Simulation summary

compound, case, method, remark, result
pristine TiN(100), "reaction C2F3O2* + H2 → CF3COOH + H* at a full inhibitor layer of CF3COOH (bound by CF3COOH → C2O2F3* + ½ H2; 5.6 per nm²), 1.78 nm² supercell", r2SCAN+rVV10, this method missed its lab check on layers' densities and losses, reaction energy (from the separated reactants to the adsorbed products) 1.51 eV; reaction energy (from the separated reactants to the separated products) 3.02 eV; desorption energy of the gaseous product 1.51 eV
amorphous SiO2 with 4.1 OH per nm², "reaction CoCp(CO)2 → Co(C5H5)(CO)* + CO (CoCp(CO)2 = dicarbonyl(cyclopentadienyl)cobalt) at a full inhibitor layer of (dimethylamino)trimethylsilane (bound by SiMe3(NMe2) + H* → SiC3H9* + C2H7N; 2.8 per nm²), less one molecule per cell,, 1.45 nm² cell", ωB97M-V//r2SCAN+rVV10, not checked against measurements; one patch of a glass that a learned potential made; the slab has a lower form, reaction energy (from the separated reactants to the adsorbed products) 0.90 eV; reaction energy (from the separated reactants to the separated products) 0.90 eV
(110)-oriented Mo with a (2×1) superstructure of O in threefold hollows (one O per two surface Mo atoms), "reaction Ru(EtCp)2 → C14H17Ru* + H* (by C-H scission, on the surface's metal atoms; Ru(EtCp)2 = bis(ethylcyclopentadienyl)ruthenium) at a full inhibitor layer of butanethiol (bound by BuSH → C4H9S* + ½ H2; 5.0 per nm²), less one molecule per cell,, 1.82 nm² supercell", r2SCAN+rVV10, not checked against measurements; the reference layer relaxed to a lower form, reaction energy (from the separated reactants to the adsorbed products) 1.56 eV
monoclinic HfO2(001) after amination to coverages of 3.8 nm⁻² bridging NH2 and 3.8 nm⁻² bridging OH, "reaction O-H* + HfCl4 → O-HfCl3* + HCl at a full inhibitor layer of butanethiol (bound by BuSH + NH2* → C4H9S* + NH3; 3.8 per nm²), less one molecule per cell,, 1.06 nm² supercell", r2SCAN+rVV10, not checked against measurements; the slab has a lower form, reaction energy (from the separated reactants to the separated products) -0.16 eV
OH-terminated amorphous Al2O3 (7.2 OH nm⁻²), "reaction O-H* + MoO2Cl2 → O-MoO2Cl* + HCl at a full inhibitor layer of trimethoxy(phenyl)silane (bound by SiPh(OMe)3 + H* → SiC8H11O2* + CH4O; 1.8 per nm²), less one molecule per cell,, 1.11 nm² supercell", r2SCAN+rVV10, not checked against measurements; one patch of a glass that a learned potential made; the slab has a lower form, reaction energy (from the separated reactants to the adsorbed products) -1.08 eV; reaction energy (from the separated reactants to the separated products) -0.77 eV
bare Pt(111) slab, "reaction Hf(MeCp)2Me(OMe) → Hf(MeCp)2(OMe)* + Me* (Hf(MeCp)2Me(OMe) = methoxo(methyl)bis(methylcyclopentadienyl)hafnium), 1.07 nm² supercell", optB88-vdW//r2SCAN+rVV10, not checked against measurements; its electronic state is in doubt, "reaction energy (from the separated reactants to the adsorbed products, with the surface annealed) -3.34 eV"
"W(110), with half a layer of O in threefold hollows (2×1)", "reaction MoOCl4 → MoOCl3* + Cl*, 1.13 nm² cell", r2SCAN+rVV10, not checked against measurements; a structure isn't fully relaxed, reaction energy (from the separated reactants to the adsorbed products) -4.04 eV
"hydroxylated monoclinic ZrO2(-111), with 4.5 bridging OH per nm², carrying the product of Mo(PhEt)2 → Mo(PhEt)* + PhEt", "reaction Mo(PhEt)* + H2 → MoH(PhEt·H)*, 1.33 nm² supercell", r2SCAN+rVV10, not checked against measurements; the path runs on past a lower product; the precursor's own reaction is doubtful, reaction energy (from the separated reactants to the adsorbed products) -0.41 eV
bare Co(0001) slab, "reaction [C3H9O3Si]* + HfCl4 → Cl* + [C3H9O3Si]HfCl3* at a full inhibitor layer of trimethoxy(propyl)silane (bound by Si(nPr)(OMe)3 → SiC6H15O3* + ½ H2; 1.4 per nm²), less one molecule per cell,, 1.47 nm² supercell", rev-vdW-DF2//r2SCAN+rVV10, not checked against measurements, reaction energy (from the separated reactants to the adsorbed products) -2.49 eV
bare Ru(0001) slab, "reaction Ru(tmm)(CO)3 → Ru(tmm)(CO)2* + CO* (Ru(tmm)(CO)3 = tricarbonyl(trimethylenemethane)ruthenium) at a full inhibitor layer of p-toluidine (bound by toluidine → C7H8N* + ½ H2; 1.9 per nm²), 1.57 nm² supercell", r2SCAN+rVV10, "not checked against measurements; the inhibitors move aside, over an unknown barrier", reaction energy (from the separated reactants to the adsorbed products) -1.52 eV
"AlN(0001), with NH2 on three in four of the top Al atoms and NH3 on the rest, carrying the product of Mo(cht)(CO)3 → Mo(cht)(CO)2* + CO", "reaction Mo(cht)(CO)2* + H2 → Mo(cht)(CO)(H2)* + CO, 1.00 nm² supercell", HSE06-D3(BJ)//r2SCAN+rVV10, not checked against measurements; the polar slab has an unscreened field, reaction energy (from the separated reactants to the adsorbed products) 1.23 eV; reaction energy (from the separated reactants to the separated products) 1.43 eV; desorption energy of the gaseous product 0.21 eV
4H-SiC(0001) with 1 ML of OH (one atop each surface Si), "reaction Ru(PhEt)(Et-chd) → Ru(PhEt)* + Et-chd (with further changes of bonds; Ru(PhEt)(Et-chd) = (1-ethyl-1,4-cyclohexadiene)(ethylbenzene)ruthenium), 0.98 nm² supercell", rev-vdW-DF2//r2SCAN+rVV10, not checked against measurements; on the hexagonally stacked one of this polytype's two terraces, "reaction energy (from the separated reactants to the separated products, with the surface annealed) 1.66 eV"
bare Cu(111) slab, "reaction C4H3S* + H2O → thiophene + OH* at a full inhibitor layer of thiophene (bound by thiophene → C4H3S* + ½ H2; 4.7 per nm²), 1.48 nm² supercell", rev-vdW-DF2//r2SCAN+rVV10, r2SCAN+rVV10 missed its lab check on layers' densities and losses; the reference surface relaxed to a lower form; the surface rearranged as it relaxed, reaction energy (from the separated reactants to the adsorbed products) -0.63 eV; reaction energy (from the separated reactants to the separated products) -0.09 eV; desorption energy of the gaseous product 0.54 eV
wurtzite CoO(0001) with 5.7 bridging OH per nm² (a model of native cobalt oxide), "reaction [C4H9O3P]H* + Ru(EtCp)2 → [C4H9O3P]Ru(EtCp)* + EtCpH (Ru(EtCp)2 = bis(ethylcyclopentadienyl)ruthenium) at a full inhibitor layer of butylphosphonic acid (bound by BuPO3H2 → PC4H10O3* + H*; 2.8 per nm²), 1.40 nm² supercell", rev-vdW-DF2//r2SCAN+rVV10, not checked against measurements; this method nearly closes the oxide's gap, reaction energy (from the separated reactants to the adsorbed products) 0.21 eV
amorphous Si3N4 with 4.3 NH2 and 4.3 NH per nm², "reaction N-H* + Hf(NMe2)4 → N-Hf(NMe2)3* + HNMe2 (Hf(NMe2)4 = tetrakis(dimethylamido)hafnium) at a full inhibitor layer of benzoic acid (bound by PhCOOH + NH2* → C7H5O2* + NH3; 4.3 per nm²), less one molecule per cell,, 1.16 nm² cell", rev-vdW-DF2//r2SCAN+rVV10, not checked against measurements; its edge-sharing tetrahedra may be unusually reactive; one patch of a glass that a learned potential made; the slab has a lower form, reaction energy (from the separated reactants to the adsorbed products) 2.82 eV; reaction energy (from the separated reactants to the separated products) 1.12 eV
amorphous MoO3 with 4.1 OH per nm² (a model of molybdenum's native oxide), "reaction Hf(MeCp)2Me2 → HfC13H17* + CH3* (Hf(MeCp)2Me2 = dimethylbis(methylcyclopentadienyl)hafnium), 1.46 nm² cell", r2SCAN+rVV10, not checked against measurements; its electronic state is in doubt; one patch of a glass that a learned potential made; the path was followed in a higher electronic state; the product isn't quite the equation's, reaction energy (from the separated reactants to the adsorbed products) -2.44 eV
"Ge(100)-(2×1), with one H on each dimer atom", "reaction PCl3 → PCl2* + Cl*, 1.28 nm² cell", rev-vdW-DF2//r2SCAN+rVV10, not checked against measurements; other bonds change too, reaction energy (from the separated reactants to the adsorbed products) -0.37 eV
"amorphous WO3 with 4.1 OH per nm² (a model of tungsten's native oxide), carrying the product of O-H* + Ru(EtCp)(NC4H4) → O-Ru(EtCp)* + pyrrole", "reaction Ru(EtCp)* + H2 → RuH* + EtCpH, 1.46 nm² supercell", optB88-vdW//r2SCAN+rVV10, not checked against measurements; a structure isn't fully relaxed; one patch of a glass that a learned potential made; the reference surface relaxed to a lower form, reaction energy (from the separated reactants to the separated products) 3.72 eV; desorption energy of the gaseous product 3.39 eV
Si0.5Ge0.5(100)-(2×1) slab with one H adsorbed on each atom of the surface dimers, "reaction Si-H* + MoCl5 → Si-MoCl4* + HCl, 1.22 nm² supercell", optB88-vdW//r2SCAN+rVV10, not checked against measurements; one random arrangement of the alloy, reaction energy (from the separated reactants to the adsorbed products) -0.65 eV; reaction energy (from the separated reactants to the separated products) -0.46 eV; desorption energy of the gaseous product 0.19 eV
Si(100) (2×1) reconstructed surface with every dimer atom capped by one H, "reaction Si-H* + Mo(NtBu)2(NMe2)2 → Si-Mo(NtBu)2(NMe2)* + HNMe2 (Mo(NtBu)2(NMe2)2 = bis(tert-butylimido)bis(dimethylamido)molybdenum), 2.36 nm² supercell", r2SCAN+rVV10, not checked against measurements, reaction energy (from the separated reactants to the separated products) -0.42 eV
pristine NiAl(110), "reaction MoO2Cl2 → MoO2Cl* + Cl* at a full inhibitor layer of butanethiol (bound by BuSH → C4H9S* + ½ H2; 6.5 per nm²), 0.92 nm² supercell", r2SCAN+rVV10, "not checked against measurements; a product has no bond to the surface, and might desorb; includes a rearrangement of the surface; the inhibitors move aside, over an unknown barrier", reaction energy (from the separated reactants to the adsorbed products) -0.65 eV